With r²SCAN with HSE06 band edges, we obtain for a lanthanum-on-mercury substitution (La<sub>Hg</sub>) in Ag<sub>4</sub>HgGe<sub>2</sub>S<sub>7</sub> (Cc) a (-1/+1) charge transition level above the VBM of 1.45 eV and a (-1/+1) charge transition level below the CBM of 0.18 eV. With HSE06, we obtain for the fluorine vacancy (V<sub>F</sub>) in cesium beryllium fluoride (Cs<sub>2</sub>BeF<sub>4</sub>) (P2<sub>1</sub>/c) (4e Wyckoff site, (x, y, z) = (0.03, 0.66, 0.42)) a (0/+1) charge transition level above the VBM of 7.11 eV, a (0/+1) charge transition level below the CBM of 1.41 eV, a (-1/0) charge transition level above the VBM of 8.30 eV and a (-1/0) charge transition level below the CBM of 0.22 eV. Calculations on an aluminum-on-zinc substitution (Al<sub>Zn</sub>) in Zn<sub>2</sub>SiO<sub>4</sub> phase III with HSE06 (remark: further charges may be stable) yield a (0/+1) charge transition level above the VBM of 4.58 eV and a (0/+1) charge transition level below the CBM of 0.12 eV. With HSE06, we obtain for a nitrogen-on-sulfur substitution (N<sub>S</sub>) in AgCuHgGeS<sub>4</sub> (I-4) (remark: further charges may be stable) a (-1/0) charge transition level above the VBM of 0.34 eV and a (-1/0) charge transition level below the CBM of 0.70 eV. With r2SCAN, we obtain for a calcium-on-gallium substitution neighboring a magnesium-on-gallium substitution (Ca<sub>Ga</sub>–Mg<sub>Ga</sub>) in beta-Ga<sub>2</sub>O<sub>3</sub> (remark: the host may rearrange around Ca_Ga–Mg_Ga(+1)) a (0/+1) charge transition level above the VBM of -0.08 eV. Calculations on O vacancy in BaW2TeO9 (P21) (site 2a at 0.21 0.68 0.06) with r²SCAN with HSE06 band edges (remark: further charges may be stable) yield a (0/+2) charge transition level above the VBM of 3.28 eV and a (0/+2) charge transition level below the CBM of 1.33 eV. Calculations on a substitutional indium impurity (In<sub>Ge</sub>) in hexagonal-diamond Ge with r²SCAN with HSE06 band edges yield a (-1/0) charge transition level above the VBM of 0.02 eV and a (-1/0) charge transition level below the CBM of 0.37 eV. Experiment gives Ge (diamond, Fd-3m) a defect level above the valence band of 0.0112 eV (for In, acceptor). Experiment gives Ge (phase not stated) a defect level above the valence band of 0.0112 eV (for In, 50 to 100 K, acceptor, electrical measurement). With HSE06, we obtain for the hydrogen interstitial (H<sub>i</sub>) in La<sub>2</sub>O<sub>2</sub>Se (P-3m1) a (-1/+1) charge transition level above the VBM of 1.78 eV and a (-1/+1) charge transition level below the CBM of 1.60 eV.